Simulation summary

Task: estimate the HSE06 result for Hf$_{0.5}$Zr$_{0.5}$O$_{2}$ in the monoclinic P21/c phase, anion-doped with Se on 6.25% of anion sites (stress-free, one quasi-random Hf16Zr16O60Se4 cell) (remark: not checked against measurements).
Answer: mean optical permittivity 5.00

Task: estimate the LDA result for polar orthorhombic (Pca21) HfO2 with Ca on 6.25% of the cation sites and W on 6.25% of the cation sites (stress-free, one quasi-random Hf28Ca2W2O64 cell) (remark: not checked against measurements).
Answer: mean optical permittivity 5.29

Task: estimate the PBEsol result for tetragonal (P42/nmc) HfO$_{2}$:Ho with Ho at a cation-site fraction of 6.25% and compensating V_O at an O-site fraction of 1.56% (stress-free, one quasi-random Hf30Ho2O63 cell) (remark: not checked against measurements).
Answer: mean optical permittivity 5.13

Task: estimate the r²SCAN result for tetragonal (P42/nmc) HfO$_{2}$:Pr with Pr at a cation-site fraction of 18.8% and compensating V_O at an O-site fraction of 4.69% (stress-free, one quasi-random Hf26Pr6O61 cell) (remark: not checked against measurements; the tetragonal cell is distorted, and is tetragonal only on average; nearer to cubic than to tetragonal).
Answer: mean optical permittivity 4.61

Task: estimate the r²SCAN result for tetragonal (P42/nmc) HfO$_{2}$:Ba with Ba at a cation-site fraction of 6.25% and compensating V_O at an O-site fraction of 3.12% (clamped to the polar phase's (111) plane at 0% biaxial strain, in its own lowest orientation, one quasi-random Hf30Ba2O62 cell) (remark: not checked against measurements; the tetragonal cell is distorted, and is tetragonal only on average).
Answer: mean optical permittivity 4.64

Task: estimate the r2SCAN+rVV10 result for P21/c monoclinic Hf$_{0.5}$Zr$_{0.5}$O$_{2}$ with 12.5% La and 6.25% Ti cation-site substitution and 3.12% compensating O-site vacancies (stress-free, one quasi-random Hf13Zr13La4Ti2O62 cell) (remark: not checked against measurements).
Answer: mean optical permittivity 4.77

Task: estimate the PBEsol result for the tetragonal polymorph of HfO$_{2}$ (P42/nmc) with 3.12% of its cation sites taken by Sc and 3.12% by V (stress-free, one quasi-random Hf30ScVO64 cell) (remark: not checked against measurements; the cell is held, and may deform if free).
Answer: mean optical permittivity 5.24

Q: What does LDA give for tetragonal (P42/nmc) ZrO$_{2}$:Ho with Ho at a cation-site fraction of 18.8% and compensating V_O at an O-site fraction of 4.69% (stress-free, one quasi-random Zr26Ho6O61 cell) (remark: not checked against measurements; the tetragonal cell is distorted, and is tetragonal only on average; nearer to cubic than to tetragonal)?
A: The mean optical permittivity is 5.32.

Q: What does PBEsol give for the tetragonal polymorph of ZrO$_{2}$ (P42/nmc) with 6.25% of its cation sites taken by Ba and 12.5% by Nb (stress-free, one quasi-random Zr26Nb4Ba2O64 cell) (remark: not checked against measurements; the tetragonal cell is distorted, and is tetragonal only on average; the cell is held, and may deform if free)?
A: The mean optical permittivity is 5.55.

Q: What does PBEsol give for tetragonal (P42/nmc) ZrO$_{2}$:Al with Al at a cation-site fraction of 12.5% and compensating V_O at an O-site fraction of 3.12% (clamped to the polar phase's (001) plane at 0% biaxial strain, in its own lowest orientation, one quasi-random Zr28Al4O62 cell) (remark: not checked against measurements; the tetragonal cell is distorted, and is tetragonal only on average)?
A: The mean optical permittivity is 5.23.

Q: What does LDA give for t-phase HfO$_{2}$ (P42/nmc) with 6.25 cation % Y filled layer by layer into adjacent cation planes stacked along [010] of the polar phase and compensating vacancies at 1.56% of the O positions (stress-free, Hf30Y2O63 cell) (remark: not checked against measurements; the tetragonal cell is distorted, and is tetragonal only on average; the cell is held, and may deform if free)?
A: The mean optical permittivity is 5.13.

Q: What does LDA give for tetragonal (P42/nmc) Hf0.5Zr0.5O2 with La on 6.25% of the cation sites and H on 3.12% of the anion sites (stress-free, one quasi-random Hf15Zr15La2O62H2 cell) (remark: not checked against measurements)?
A: The mean optical permittivity is 5.41.

Task: estimate the r2SCAN+rVV10 result for Sr,Mo-codoped polar orthorhombic HfO$_{2}$ (Pca2₁) with 3.12% Sr and 3.12% Mo on the cation sites (stress-free, one quasi-random Hf30SrMoO64 cell) (remark: not checked against measurements).
Answer: mean optical permittivity 4.85

Task: estimate the LDA result for P42/nmc HfO$_{2}$ with Se replacing 1.56% of the anions (stress-free, Hf32O63Se cell) (remark: not checked against measurements; the tetragonal cell is distorted, and is tetragonal only on average; the cell is held, and may deform if free).
Answer: mean optical permittivity 5.23

Q: What does r2SCAN+rVV10 give for the tetragonal polymorph of HfO$_{2}$ (P42/nmc) with 3.12% of its cation sites taken by Sr and 3.12% by W (stress-free, one quasi-random Hf30SrWO64 cell) (remark: not checked against measurements; the tetragonal cell is distorted, and is tetragonal only on average)?
A: The mean optical permittivity is 4.77.

Q: What does HSE06 give for the polar Pca2₁ phase of HfO$_{2}$ with 6.25 cat.% Sc and H on 3.12% of anion sites (stress-free, one quasi-random Hf30Sc2O62H2 cell) (remark: not checked against measurements)?
A: The mean optical permittivity is 4.42.